Calculated properties

crystal	symmetry	system	method	remark	γ_surf [J m-2]
Hf3CuGa3	Cmcm	(010) surface	r2SCAN	-	1.89
RaGe7N10	Pc	(011) surface	r2SCAN	may be polar	1.44
barium gold oxide BaAu2O4	I41/a	(101) surface plane	r2SCAN	-	1.13
(001)-oriented Rh4GeAs3 surface	Pm	-	r2SCAN	-	1.12
cesium gallium oxide CsGaO2	Fd-3m	(111) surface plane	r2SCAN	perhaps lowered by a distortion	0.81
(210)-oriented Zn2Ge2SbAs3 surface	C2	-	r²SCAN+rVV10	-	0.82
mercury indium oxide HgIn2O4	Fd-3m	(311) surface plane	r2SCAN	may be polar	1.16
(100)-oriented intermetallic La3Co2Al3 surface	C2/m	spin-restricted	r2SCAN	-	0.79
(10-11)-oriented intermetallic ScPdSn surface	P-62c	-	r2SCAN	-	1.23
(112)-oriented KTeF5 surface	Pbcm	-	r²SCAN+rVV10	-	0.26
MnAs2O6	P-31m	(10-12) surface	r²SCAN+U	-	0.90
TlAlSiO4	P21/c	(010) surface	r²SCAN+rVV10	-	0.71